| formula | case | functional | remark | 200 °C forward rate constant, log10(k/s⁻¹) | 300 °C forward rate constant, log10(k/s⁻¹) | 400 °C forward rate constant, log10(k/s⁻¹) | log10 of the backward rate constant in site⁻¹ s⁻¹ at 300 °C and unit coverages | log10 of the unblocked reaction probability per gas-surface encounter at 300 °C (no blocking by the layer) |
|---|---|---|---|---|---|---|---|---|
| transfer of one hydrogen atom from SiH$_{4}$* to the surface, leaving SiH$_{3}$*, on NiSi(111) (Ni/Si-terminated, 2.6 preadsorbed PF$_{3}$/nm²) | 1.16 nm² cell | harmonic transition-state theory on optB88-vdW//rev-vdW-DF2 | the same calculation in rev-vdW-DF2 missed its lab check on clean surfaces' barriers | 8.8 | 9.3 | 9.6 | -0.8 | -2.1 |